With DFT (r2SCAN), we obtain for a complex of silicon incorporated on the hafnium sublattice and magnesium incorporated on the hafnium sublattice in ordered Hf0.5Zr0.5O2 (space group #7) (-2 charge state, polar o-phase, Hf and Zr ordered on alternate (001) planes) a Q_O (Bader, single atom at r = 1.0 Å from the defect centre) of -1.54 e, a Q_O (Bader, single atom at r = 1.6 Å from the defect centre) of -1.54 e, an average Bader charge of 2 O atoms 2.2 Å from the defect center of -1.52 e, a Q_O (Bader, single atom at r = 2.6 Å from the defect centre) of -1.36 e, a Q_O (Bader, single atom at r = 2.9 Å from the defect centre) of -1.28 e and a Q_Zr (Bader, single atom at r = 3.1 Å from the defect centre) of 2.64 e.